B-niobium pentoxide was studied in PBE, where its formation energy equals -2.70 eV per atom. In experiments on Nb2O5 (phase not stated), the formation enthalpy is -1939 kJ/mol, or -2.871 eV/atom (298 K).

GeSi9 (R3m) was studied in PET-OMat-S (machine-learned potential) (remark: without LO-TO splitting), where its highest Γ-point phonon frequency equals 500 cm^-1.

Within r2SCAN, Mo3WTa4N8 (C2/m) (under biaxial strain of +2.25% in the (010) plane, other dimensions fixed) is found to have an average nearest-neighbor distance ⟨dNN⟩ of 2.227 Å, a shortest Mo–X distance (X in the first shell) of 2.239 Å and a longest center-to-vertex distance in the Mo coordination polyhedron of 2.263 Å.

SnNi2Ru (Fm-3m) was studied in MACE-MPA-0 (machine-learned potential), where its formation energy equals 0.09 eV per atom.